The band of the bend of OH bonded to two Hf (the 3rd highest in wavenumber of 3 such; 2 modes per cell) at the reacting site after the step O-H* + SiMe3(NMe2) → O-SiMe3* + HNMe2 on hydroxylated m-HfO$_{2}$(001) with 7.6 bridging OH/nm² (1.1 nm² supercell) was studied in DFT (PBEsol) (remark: not checked against measurements; the product may have lower forms), where its infrared intensity (per cell, field normal to the surface) equals 10 km/mol.

Within PBEsol ΔSCF on r2SCAN+rVV10 geometries, a Cl atom (in Cl2HSi; bonded to Si, and to Zn of the surface) of reacted SiHCl3 (split into Cl2HSi (on O and Zn) and Cl (on Ga)) on clean amorphous InGaZnO$_{4}$ surface (at a coverage of 0.86/nm²) (remark: not checked against measurements; one small patch, and a learned potential made the glass; other products may be lower) is found to have a core-level Cl 2p3/2 binding-energy shift (relative to Cl bonded to Si in gaseous SiHCl3) of -0.42 eV.